DFT results

compound; case; theory; remark; desorption energy of the volatile etch product [eV]
defective α-AlF3(01-12) surface with one AlF3 added as an ad-unit; reaction Al(dmae)3* → Al(dmae)3(g) (dmae = 2-dimethylaminoethoxide) at the added Al atom (originally bonded to 5 F), 1.92 nm² cell; r²SCAN+rVV10; not checked against measurements; 5.18
ScF3(100) (5-fold-coordinated site); reaction Sc(tfac)2* + F* → Sc vacancy + ScF(tfac)2(g) (tfac = trifluoroacetylacetonate) at a top Sc atom (originally bonded to 5 F), 1.62 nm² cell; RPBE//r²SCAN+rVV10; "not checked against measurements; a state may be metastable; includes a rearrangement of the surface; the vacancy's form may be peculiar to r2SCAN+rVV10"; 1.99